DFT results

V_As–H complex near the interface of Al₂O₃ with Ga-terminated GaAs(001), d = 1.7 Å into GaAs, measured from interface 1 (Al₂O₃ on the upper, cation-terminated (001) face of GaAs) / r²SCAN (remark: one site in one model; includes a wider rearrangement of the stack; the passivant doesn't stay bonded at the defect; its depth differs with its charge; not checked against measurements) / E_B for H relative to H_i 8.1 Å into GaAs (E_F at GaAs VBM, E_B > 0 bound): 1.30 eV / binding energy (positive if bound) relative to interstitial H 8.1 Å into the GaAs, Fermi level at mid-gap of GaAs: 1.96 eV / hydrogen binding energy (> 0 if bound) relative to the interstitial 8.1 Å within GaAs, E_F at the CBM of GaAs: 1.91 eV